Q: What does HSE06 hybrid DFT give for Ru5Cr (0 1 0) in Cm (thickness t = 5.3 Å)?
A: The computed band gap is 0.0 eV.